1. Al4Pt3IrY2 (P-4m2, no. 115): HSE06 density of states within about 0.4 eV of the Fermi level 0.445 states/eV per atom
2. Cr23C6 (Fm-3m), Be substituting for Cr (12-fold site), 1 in 23: v2-sregTM density of states within about 0.4 eV of the Fermi level 0.811 states/eV per atom
3. Sr2LaRh4Sb3 (C222), Ru substituting for Rh (site 1 of 3), 1 in 12: r2SCAN density of states within about 0.4 eV of the Fermi level 0.567 states/eV per atom
4. BaAg3Sn (I4mm): r2SCAN+D3(BJ) density of states within about 0.4 eV of the Fermi level 0.396 states/eV per atom
5. Fe3LaSr2O9 (P-3m1, no. 164): r2SCAN density of states within about 0.4 eV of the Fermi level 0.213 states/eV per atom, spin polarisation near the Fermi level -10.53 %, largest spin moment on one atom 3.411 μB [measured: Fe3LaSr2O9 (phase not stated): ordered moment = 2.8 μB (for Fe, Fe5+ site, charge-ordered state, approximate, neutron diffraction)]
6. ZnZrSc2 (P4/mmm, no. 123): LDA (VWN) density of states within about 0.4 eV of the Fermi level 1.093 states/eV per atom
7. L12 AgPt3, Ti dopant on an Ag site, on 1 of 8 sublattice sites: r2SCAN density of states within about 0.4 eV of the Fermi level 0.802 states/eV per atom
8. AgPd6Hf (P4/mmm, no. 123), Au dopant on an Ag site, on 1 of 4 sublattice sites: HSE06 density of states within about 0.4 eV of the Fermi level 0.510 states/eV per atom
9. CrMo3Hf2 (R-3m, no. 166), Cu dopant on a Cr site, on 1 of 4 sublattice sites: LDA density of states within about 0.4 eV of the Fermi level 0.791 states/eV per atom
10. Os4Mo4V3Ta5 (P-43m, no. 215): OFR2 density of states within about 0.4 eV of the Fermi level 0.430 states/eV per atom
11. Sc4GeCBi (P2_1/m, no. 11), Sb dopant on a Bi site, on 1 of 4 sublattice sites: r2SCAN density of states within about 0.4 eV of the Fermi level 0.589 states/eV per atom
12. VWO4 (P-42_1m, no. 113): LDA density of states within about 0.4 eV of the Fermi level 0.421 states/eV per atom
13. MoWNbSe6 (Cm, no. 8), As dopant on a Se site (site 3 of 6), on 1 of 18 sublattice sites: rev-vdW-DF2 density of states within about 0.4 eV of the Fermi level 0.419 states/eV per atom
14. Ni2Cu7 (P-62m), Pd substituting for Cu (13-fold site), 14.3% Pd: r2SCAN density of states within about 0.4 eV of the Fermi level 0.701 states/eV per atom
15. Zr5AlSb3 (P63/mcm), neutral Sb-on-Al antisite, 36-atom cell: LDA density of states within about 0.4 eV of the Fermi level 0.488 states/eV per atom
16. ScTeS (Cmcm, no. 63), Br dopant on a Te site, on 1 of 12 sublattice sites: HSE06 density of states within about 0.4 eV of the Fermi level 0.161 states/eV per atom